When Rh(111)/GaAs(111)A, fit 2 is calculated with r2SCAN+rVV10, the minimum interfacial distance is 2.40 Å and the interface dipole potential step ΔV is 1.11 eV. We ran r2SCAN+rVV10 on Al(100)/As<sub>2</sub>S<sub>3</sub>(010) (remark: this method failed a lab check: work of separation) and found that its separation work is 1.55 J/m². When Ag(111)/cubic ZnS(110), fit 3 is calculated with r2SCAN+rVV10 (remark: this method failed a lab check: work of separation), the separation work is 0.790 J/m². When tetragonal Y<sub>4</sub>HfN<sub>5</sub> (I4) is calculated with DFT (r2SCAN), the net magnetization is 0.00 Bohr magnetons per atom.